Calculated properties

* interfacial N dangling bond backed by three Ga, with F added, in SiO2 on the polar faces of GaN, 1.1 Å into the GaN from interface 2, the N face, (000-1), of GaN against SiO2: HSE06 (remark: one site in one model; the site was built around H, so may be tight; a lower structure may be missing; the passivant doesn't stay bonded at the defect; the defect moves or rebonds away from this site; not checked against measurements) binding energy of F (positive for bound) referenced to the F interstitial 4.9 Å deep in GaN, E_F at the conduction-band minimum of GaN 0.80 eV